Computed values

formula & symmetry & system & theory & remark & result \\
\hline
Y5Mo2O12 & C2/m & - & rMS-RPBEl & - & net magnetic moment μ 0.05 Bohr magnetons per atom \\
Ti$_2$WPt$_3$ & P3m1 & at 9 GPa & r²SCAN & doubtful: the average over energy may be far from the value at the Fermi level itself, and can even change the other way & average DOS within approximately ±0.2 eV of the Fermi level 0.702 states/eV per atom \\